Calculated properties

Crystal	Symmetry	Functional	Formation energy from the elements [eV atom⁻¹]	lab value
NbSI	No. 216	r2SCAN+rVV10	-1.04	-
B2 HgLi	-	r2SCAN	-0.38	formation enthalpy -20.8 kcal/mol, or -0.451 eV/atom
antiperovskite AlY$_{3}$C	-	r2SCAN	-0.53	-
Zn$_{5}$Ca$_{4}$Li$_{3}$	No. 6	r2SCAN	-0.19	-
Li2SnTe2	P-3m1	r2SCAN+rVV10	-0.77	-
ordered RbNa$_{0.5}$Li$_{0.5}$Te	No. 49	r2SCAN+rVV10	-1.22	-
elpasolite InKCs$_{2}$F$_{6}$	No. 225	r2SCAN	-3.02	-
ULa$_{3}$Ge$_{8}$	No. 115	PBE	-0.51	-